Task: estimate the r²SCAN result for Nb2RhC (niobium rhodium carbide) (P63/mmc).
Answer: magnetization M 0.00 μB/atom

Task: estimate the GGA-PBE result for NaAgBr2 (R-3m).
Answer: magnetization M 0.00 μB/atom

Task: estimate the GGA-PBE result for Cs2AuAs (cesium gold arsenide) (Fm-3m).
Answer: magnetization M 0.50 μB/atom

Task: estimate the r2SCAN+U result for Ba2NiCrO6 (barium nickel chromium oxide) (Fm-3m).
Answer: magnetization M 0.00 μB/atom

Q: What does r²SCAN give for TiMo6Mn (I4/mmm)?
A: The magnetization M is 0.18 μB/atom.

Q: What does r2SCAN+rVV10 give for KNaZnGe (potassium sodium zinc germanide) (Pmmn)?
A: The magnetization M is 0.00 μB/atom.

Q: What does r2SCAN+rVV10 give for MnSb2 (manganese antimonide) (I212121)?
A: The magnetization M is 0.00 μB/atom.

Task: estimate the r2SCAN+U result for CsCr2Cl6 (cesium chromium chloride) (Cm).
Answer: magnetization M 0.00 μB/atom

Q: What does r2SCAN+rVV10 give for Br3NW (P-1)?
A: The magnetization M is 0.00 μB/atom.

Task: estimate the r²SCAN result for LiMo4S8 (R3m).
Answer: magnetization M 0.00 μB/atom

Task: estimate the r²SCAN result for Th2ZrPt3Sn3 (Imm2).
Answer: magnetization M 0.00 μB/atom

Q: What does r²SCAN give for CoHPZr (P4/nmm)?
A: The magnetization M is 0.00 μB/atom.

Task: estimate the r2SCAN+rVV10 result for vacancy-ordered double perovskite Cl6Cs2Sn.
Answer: magnetization M 0.00 μB/atom

Q: What does r²SCAN give for Ba2AcNbO6 (barium actinium niobium oxide) (P21/c)?
A: The magnetization M is 0.00 μB/atom.

Task: estimate the r²SCAN result for MnCuZn2Sb2 (manganese copper zinc antimonide) (P-4m2).
Answer: magnetization M 0.00 μB/atom

Q: What does GGA-PBE give for CNa4O4 (I-42m)?
A: The magnetization M is 0.00 μB/atom.

Task: estimate the r2SCAN+rVV10 result for spinel CoCr2O4.
Answer: magnetization M 0.43 μB/atom
In the lab, it shows a saturation moment per atom of 0.0257 μB (spinel).

Task: estimate the r²SCAN result for Rh2Pt7B (P-6m2).
Answer: magnetization M 0.05 μB/atom

Q: What does rev-vdW-DF2 give for Bi2O4Pb2S (Cmmm)?
A: The magnetization M is 0.00 μB/atom.

Task: estimate the r2SCAN+D4 result for Au6S3Se (Cm).
Answer: magnetization M 0.00 μB/atom

Task: estimate the r²SCAN result for Zn2Mn3O8 (zinc manganese oxide) (R-3m).
Answer: magnetization M 0.00 μB/atom

Q: What does GGA-PBE give for CsSbSiS4 (P21)?
A: The magnetization M is 0.00 μB/atom.

Task: estimate the r²SCAN result for LaAuIn (P-62m).
Answer: magnetization M 0.00 μB/atom

Task: estimate the vdW-DF3-opt2 result for ReSSe (P-1).
Answer: magnetization M 0.00 μB/atom